Q: What does r2SCAN give for a 2D sheet of Pb₄Te₃Se (remark: doubtful: it includes the strain energy of another functional's geometry)?
A: The formation enthalpy is -0.42 eV per atom.

Q: What does PBEsol give for monoclinic HfGe₃Si₂N₈ (#6) (remark: doubtful: it includes the strain energy of another functional's geometry)?
A: The formation enthalpy is -0.78 eV per atom.

Q: What does r2SCAN give for F at the O position (FO) (site 4 of 4) in monoclinic ScTaO₄ (#7) (with 12.5% fluorine)?
A: The calculated widest gap in the density of states around EF is 3.339 eV and the calculated E_LUMO − E_HOMO is 0.000 eV.

Task: estimate the PBE result for ZrTi3O8 (C222).
Answer: formation enthalpy -3.15 eV per atom

Q: What does PBE give for the (001) surface of tetragonal PdNiGe (#129) (t_film = 18.9 Å)?
A: The near-Fermi-level density of states (DOS, window half-width ≈ 0.2 eV) is 0.183 states/eV per atom.

Task: estimate the r²SCAN+SOC result for tetragonal Th₈CdCu₃ (#89) (remark: doubtful: it includes the strain energy of another functional's geometry).
Answer: alloy formation enthalpy from the I4/mcm parent compounds Th₂Cu and Th₂Cd 20.68 meV atom⁻¹

Task: estimate the PET-MAD-S 1.6 (machine-learned potential) result for orthorhombic HfTa₂Si₆ (#21).
Answer: V/N 14.8 Å³/atom

Q: What does PET-OMat-S (machine-learned potential) give for rock-salt CsBr (#225)?
A: The polycrystalline longitudinal elastic wave velocity vl is 2.247 km/s, the transverse acoustic velocity vT in polycrystalline form is 1.217 km/s and the Debye temperature (elastic) is 109.3 K.
In experiments on CsBr (CsCl type, Pm-3m), the longitudinal speed of sound is 2.491 km/s (single crystal, 286 K, Hill average of single-crystal constants, ultrasonic pulse) and the transverse speed of sound is 1.413 km/s (single crystal, 286 K, Hill average of single-crystal constants, ultrasonic pulse). In experiments on CsBr (Pm-3m), the Debye temperature is 136 K (from elastic constants).